compound, method, remark, energy of reaction with all species adsorbed separately [eV]
"loss of a C atom from CCHCHC(C)C* to the Ru(10-15) surface, leaving CCHCHCC* + C*", r2SCAN+rVV10//rev-vdW-DF2, not checked against measurements, -1.10
CH2OH(a) → HCHO(a) + H(a) on the Mo(321) facet, r2SCAN+rVV10//rev-vdW-DF2, not checked against measurements, -1.37